Computed values

Q: What does DFT-r2SCAN give for MnNi₆As [Fm3̄m]?
A: The density is 8.92 g/cm³, the energy above competing phases is 53 meV/atom, the cohesive energy is 4.40 eV/atom and the states at Fermi level is 0.56 per eV per atom.

Task: estimate the HSE06+D3 result for Ag₂SiTe₂Se [Cmc2₁].
Answer: calculated least direct gap 1.62 eV, density 5.94 g/cm³ and energy above competing phases 78 meV/atom

Task: estimate the DFT-r2SCAN result for Ta4MoC4 [I4/m].
Answer: density 13.46 g/cm³, energy above competing phases -10 meV/atom, cohesive energy 8.17 eV/atom and states at Fermi level 0.24 per eV per atom

Q: What does DD-RSH-CAM with spin-orbit coupling give for BaSbSe₂F [P1̄]?
A: The calculated band gap is 2.20 eV.

Task: estimate the Boltzmann equation in PET-MAD, on a structure that the potential relaxed and DFT didn't result for Hg₂BeTe₃ [Cmc2₁] (temperature: 300).
Answer: share of the lattice thermal conductivity that is tunnelling between modes at 300 K by the Boltzmann equation in a learned potential 7.59 %, share of the heat-carrying phonons' scattering that is by four-phonon collisions at 300 K by the Boltzmann equation in a learned potential 23.2 %, free path beyond which half of the heat is carried at 300 K by the Boltzmann equation in a learned potential 74.9 nm, lattice thermal conductivity along a at 300 K by the Boltzmann equation in a learned potential 0.70 W/(m K), lattice thermal conductivity along b at 300 K by the Boltzmann equation in a learned potential 1.08 W/(m K) and lattice thermal conductivity along c at 300 K by the Boltzmann equation in a learned potential 1.14 W/(m K)

Q: What does r2SCAN+rVV10 give for the (102) surface of NaH3Se2O6 [P21/c]?
A: The surface energy is 0.26 J/m2.

Q: What does DFT-r2SCAN give for Ca3GdTe4 [Pmmm]?
A: The energy of formation is -1.81 eV/atom.

Q: What does DFT-r2SCAN give for YGaTeO₆ [P3̄1c]?
A: The lattice thermal conductivity in its best direction at 300 K by the Boltzmann equation in r2SCAN is 11.61 W/(m K).

Q: What does r2SCAN+rVV10 give for Ga₂C₄As₂N₂H₁₆Se₇ [C2/c]?
A: The density is 3.29 g/cm³, the energy above competing phases is 19 meV/atom and the cohesive energy is 3.60 eV/atom.

Task: estimate the r2SCAN+rVV10 result for RhPt₃Bi₈ [P2/m].
Answer: energy of formation -0.26 eV/atom

Q: What does r2SCAN with the gap of HSE06, with independent particles give for GaGeO₃ [P3̄1m] (gap: HSE06)?
A: The highest principal long-wave refractive index is 1.90 and the energy of the single oscillator that stands for its dispersion is 8.3 eV.

Q: What does ensemble Monte Carlo (on r2SCAN's valleys corrected by HSE06) give for chalcopyrite BeGeAs₂?
A: The fall of the electrons' velocity between the field of its maximum and twice that field is 8 %, the maximum drift velocity of electrons is 0.78 10⁷ cm/s, the field at which electrons reach 90% of their maximum velocity is 23 kV/cm, the electron mobility along the field by Monte Carlo is 640 cm²/(V s), the mean energy of electrons at 100 kV/cm is 0.285 eV and the mean velocity of electrons over their first 50 nm at 100 kV/cm is 1.08 10⁷ cm/s.

Q: What does r2SCAN, Reuss's bound at 300 K give for Zn₃BeS₄ [I4̄2m]?
A: The Reuss bulk modulus at 300 K by r2SCAN is 80.2 GPa.

Task: estimate the DFT-r2SCAN result for HfZr₄N (113̄) [C2/c].
Answer: surface energy 2.01 J/m2

Q: What does Boltzmann equation in r2SCAN give for chalcopyrite AgGaSe₂ [I4̄2d]?
A: The share of the lattice thermal conductivity that is tunnelling between modes at 300 K by the Boltzmann equation in r2SCAN is 15.00 %, the ratio of the best direction's lattice thermal conductivity to the worst's at 300 K by the Boltzmann equation in r2SCAN is 1.14, the lattice thermal conductivity in its worst direction at 300 K by the Boltzmann equation in r2SCAN is 0.77 W/(m K), the mean width of the phonons, as a share of their frequency, at 300 K by the Boltzmann equation in r2SCAN is 5.10 % and the mean lattice thermal conductivity in r2SCAN at 300 K is 0.83 W/(m K).
Measurements on it find a thermal conductivity of 1 W/(m K) (chalcopyrite).

Q: What does r2SCAN+rVV10 give for Ba₂TiO₄ (001) [P2₁/c]?
A: The surface energy is 0.82 J/m2.

Q: What does r2SCAN+D4 give for HfBr [R-3m]?
A: The energy of formation is -1.11 eV/atom.

Task: estimate the DFT-r2SCAN result for CdBeS₂ [Pna2₁].
Answer: electronic permittivity 5.31, lowest optical vibration at Γ 60 cm⁻¹, highest vibration at Γ, with the longitudinal shift 589 cm⁻¹ and mean frequency of the polar vibrations 212 cm⁻¹

Q: What does r2SCAN0 give for PKU-5 (Al4B6O15)?
A: The static permittivity is 5.2.

Task: estimate the r2SCAN, from the optical spectrum result for Sc₁₁Ru₄ [Fm3̄m].
Answer: plasma energy of the free electrons 1.64 eV

Task: estimate the DFT-r2SCAN result for ZrFe₃Si₂ (213̄1) [P6/mmm].
Answer: surface energy 2.24 J/m2

Q: What does a fit to the RPA's screening (on r2SCAN's bands) give for BiAl(BO₃)₂ [R3̄]?
A: The inverse range of the screening is 1.42 Å⁻¹.

Q: What does Boltzmann equation in r2SCAN give for InAl₂P₃ [Cc]?
A: The share of the lattice thermal conductivity that is tunnelling between modes at 300 K by the Boltzmann equation in r2SCAN is 0.45 %, the ratio of the best direction's lattice thermal conductivity to the worst's at 300 K by the Boltzmann equation in r2SCAN is 1.21, the lattice thermal conductivity in its worst direction at 300 K by the Boltzmann equation in r2SCAN is 21.69 W/(m K), the mean width of the phonons, as a share of their frequency, at 300 K by the Boltzmann equation in r2SCAN is 0.48 % and the mean lattice thermal conductivity in r2SCAN at 300 K is 24.39 W/(m K).

Q: What does DFT-r2SCAN give for rock-salt MgO?
A: The bulk modulus is 167 GPa.
Measurements on it find a bulk modulus of 162 GPa (halite).